r2SCAN+rVV10 with HSE06 band edges predicts that a vacant sulfur site in W$_{3}$Se$_{4}$S$_{2}$ (space group P$\bar{6}$m2, no. 187) (remark: further charges may be stable; The perfect crystal gains by a distortion that a defect or a carrier set off in another calculation, so it is probably unstable at 0 K, and these numbers are for the undistorted form) has a PL FWHM (300 K, hole capture, initial charge -1) of 0.17 eV.